Calculated properties

Formula, Space group, Method, Result, expt.
CaNiF5, P21/c, HSE06, size of the largest magnetic moment inside any nickel atomic sphere 0.85 Bohr magnetons, -
Y2Si3, Cmcm, r2SCAN, "real part of the relative permittivity at 633 nm -4.4; optical dielectric constant (imaginary part, 633 nm) 20", -
KPbPS4, Pnma, r2SCAN+rVV10, average atomic basin volume of potassium from Bader analysis 22.1 Å3; average atomic basin volume of lead from Bader analysis 23.4 Å3; average atomic basin volume of phosphorus from Bader analysis 9.8 Å3; average atomic basin volume of sulfur from Bader analysis 30.6 Å3, -
MnIn2GaO6, P1, r2SCAN+U, E_form -1.96 eV per atom, -
HfBeSi, P63/mmc, r2SCAN, density of states at the Fermi energy including spin-orbit interaction 0.10 per eV per atom; cohesive energy E_c including the spin-orbit interaction 5.51 eV per atom, -
ScVAl, Imma, r2SCAN, "Drude plasma frequency 2.74 eV; v_F,rms 2.60 ×10⁵ m/s; ρ·λ 18.8 ×10⁻¹⁶ Ω m²; ω_p,min 1.91 eV; max. plasma freq. 3.73 eV; product of bulk resistivity and mean free path (ρ_0λ) along the optimal axis 11.5 ×10⁻¹⁶ Ω m²", -
Y2Sc4Ge3O2, I4/mmm, r2SCAN, EFG tensor eigenvalue V_zz for O -0.24 ×10²¹ V/m²; oxygen electric field gradient (EFG) asymmetry parameter 0.00; magnitude of C_Q(O) 0.150 MHz; highest O NQR frequency 0.045 MHz, -
alpha-Zr, P63/mmc, r2SCAN, 400–700 nm absorption cross section per volume of a sphere in water in the small-particle limit 11 μm²/μm³; 700–1350 nm absorption cross section per volume of a sphere in water in the small-particle limit 3.6 μm²/μm³, -
TiAgGa2, P4/mmm, r2SCAN, B_0 117 GPa, -
ZrTa2Mo, Immm, r2SCAN, density of states at the Fermi energy including spin-orbit interaction 0.99 per eV per atom, -
NbCrPd6, P4/mmm, r2SCAN, cell volume per atom 15.1 A^3/atom, -
Co3Cr(PO4)4, Pm, r2SCAN+U, average on-site plus induced spin moment μ_s per Cr 3 Bohr magnetons, -
In10IrS10, Pbam, r2SCAN+rVV10, g(E_F) 0.045 per eV per atom, -
SrMg8Ir4, I4/mmm, r2SCAN, orbital-resolved DOS at E_F for Sr 4d (eV⁻¹ per Sr atom) 0.64; orbital-resolved DOS at E_F for Ir 5d (eV⁻¹ per Ir atom) 0.90, -
Tl2Mn2SnSe6, C2/m, r2SCAN+rVV10, theoretical SOC-corrected band gap 0.00 eV, -
RbNaTeF6, P312, r2SCAN, electron DOS effective mass 1.5 m₀; effective density of states in the conduction band at room temperature 4.5e+19 cm⁻³; energy separation between the two lowest conduction bands 0.90 eV; hole effective mass 15 m₀; density-of-states mass m_d* for holes 17 m₀; valence band effective density of states N_v at room temperature 1.8e+21 cm⁻³, -
Sc4GeC2S, P-6m2, r2SCAN, elastic stiffness constant C11 237 GPa; elastic stiffness constant C12 68.4 GPa; elastic stiffness constant C13 51.7 GPa; elastic stiffness constant C33 255 GPa; elastic stiffness constant C44 80.2 GPa, -
K2HgSnTe4, I-42m, r2SCAN+rVV10, E_form -0.69 eV per atom, -
Rb2Sb4S7, P21/c, r2SCAN+rVV10, effective hole mass parallel to b 0.94 m₀; hole eff. mass (17° from c) 1.4 m₀; hole effective mass at 17 degrees from the direction perpendicular to the bc plane 1.9 m₀, -
WMnIr6, P4/mmm, r2SCAN, EFG tensor eigenvalue V_zz for W -2.38 ×10²¹ V/m²; tungsten electric field gradient (EFG) asymmetry parameter 0.00; EFG tensor eigenvalue V_zz for Mn -1.12 ×10²¹ V/m²; manganese electric field gradient (EFG) asymmetry parameter 0.00; magnitude of C_Q(Mn) 8.96 MHz; highest Mn NQR frequency 2.69 MHz, -
ScFe4Ga, F-43m, r2SCAN, elastic stiffness constant C11 148 GPa; elastic stiffness constant C12 69.6 GPa; elastic stiffness constant C44 79.5 GPa, -
YCu2O4, I41/a, r2SCAN, Pugh ratio (K/G) 2.45; speed of longitudinal sound waves 6.64 km s⁻¹; transverse wave speed c_T 3.42 km s⁻¹; mean acoustic wave velocity 3.83 km s⁻¹; Debye temperature (Θ_D) 515 K; minimum phonon thermal conductivity 1.5 W m-1 K-1, -
monoclinic Ce3Al, -, r2SCAN, calculated density 7.04 g/cm³, "Ce3Al (hexagonal, P63/mmc): density 6.342 g/cm³ (X-ray density)"
LaCuGe3, Cmmm, r2SCAN, electron occupation of the 5d subshell per lanthanum atom 2.3; occupied La 5d band center relative to the Fermi level -2.84 eV; electron occupation of the 4f subshell per lanthanum atom 0.2; occupied La 4f band center relative to the Fermi level -1.92 eV; electron occupation of the 3d subshell per copper atom 9.7; occupied Cu 3d band center relative to the Fermi level -4.02 eV, -